HfPtBi (space group I4mm), (110) surface, 9.7 Å film by SevenNet-0 (machine-learned potential) → γ_surf 0.73 J/m²
aluminum arsenide, (110) surface, 6.0 Å film by DFT (PBE) → γ_surf 0.76 J/m²
Sn3SSe5 (space group Cm), 2D sheet, 1 layer by r2SCAN+D3(BJ) (remark: doubtful) → electron affinity χ 5.17 eV
MnP-type NiSi (space group Pnma), (001) surface, 14.0 Å film by DFT (PBE) → WF 4.50 eV [observed: NiSi (Pnma): work function 4.82 eV]